vdW-DF-cx run on orthorhombic HfGeSi2O8 (Imm2), at a pressure of 20 GPa finished: direction-averaged hole mass mh (harmonic mean) = 1.458 m_e
PBEsol run on tetragonal SnSi2C3 (I-4m2), under biaxial strain of +2.4% in the (001) plane, other dimensions fixed finished: direction-averaged hole mass mh (harmonic mean) = 0.417 m_e, avg. in-plane stress (+ = tension) = 9.642 GPa
SCAN run on trigonal GeHf3O8 (P312) (remark: doubtful) finished: direction-averaged hole mass mh (harmonic mean) = 2.904 m_e
PBE run on trigonal ZnS (zinc sulfide) (P3m1), ε_biax = +1.2% in the (0001) plane finished: direction-averaged hole mass mh (harmonic mean) = 0.398 m_e, strain energy Es = 2.333 meV atom⁻¹, avg. in-plane stress (+ = tension) = 1.696 GPa; vs measured: unstrained ZnS (phase not stated): hole mass 0.59 m_e
PBE run on monoclinic Ba2Bi2O2Se3 (C2/m), -1.5% [010] uniaxial strain finished: direction-averaged hole mass mh (harmonic mean) = 0.519 m_e
PBEsol run on rhombohedral Li2TaNbO6 (R3), ε_biax = +0.75% in the (10-10) plane (remark: doubtful) finished: direction-averaged hole mass mh (harmonic mean) = 1.764 m_e
r2SCAN run on rhombohedral LiAuBr2 (R-3m) finished: direction-averaged hole mass mh (harmonic mean) = 0.777 m_e
AM05 run on tetragonal Cd2SSe (P-4m2) finished: direction-averaged hole mass mh (harmonic mean) = 0.245 m_e, isotropic shear modulus μ (Hill approximation) = 16.76 GPa, Young's modulus (Voigt–Reuss–Hill average) = 46.02 GPa, elastic modulus C33 = 71.72 GPa, elastic modulus C44 = 25.17 GPa
LDA run on trigonal W2Se3Te (P3m1), at a pressure of 8 GPa finished: direction-averaged hole mass mh (harmonic mean) = 0.809 m_e
PBE run on rhombohedral Pb7S4Se3 (R-3m), +2.25% [0001] uniaxial strain finished: direction-averaged hole mass mh (harmonic mean) = 0.145 m_e, strain energy Es = 2.223 meV atom⁻¹, longitudinal stress in uniaxial tension (+) or compression (−) = 1.160 GPa
PBEsol run on Y4Ti3SnO14 (R-3m), +3% shear strain between [1-100] and [11-20] (remark: doubtful) finished: direction-averaged hole mass mh (harmonic mean) = 0.790 m_e
r2SCAN run on orthorhombic WO3 (tungsten trioxide) (Cmcm), -2% [100] uniaxial strain (remark: doubtful) finished: direction-averaged hole mass mh (harmonic mean) = 1.575 m_e
PBE+U run on orthorhombic Pb3ZrTi2O9 (Cmm2), shear strain of +6.75% between the [010] and [100] directions (remark: doubtful) finished: direction-averaged hole mass mh (harmonic mean) = 0.632 m_e
PBE run on cubic Ag2LiScF6 (Fm-3m), at a pressure of 6 GPa (remark: doubtful) finished: direction-averaged hole mass mh (harmonic mean) = 2.621 m_e
PBE run on monoclinic KRbY2Cd2As4 (Cm) finished: direction-averaged hole mass mh (harmonic mean) = 0.398 m_e
MS2 run on cubic CsKSnCl6 (F-43m), -2.4% [001] uniaxial strain (remark: doubtful) finished: direction-averaged hole mass mh (harmonic mean) = 1.696 m_e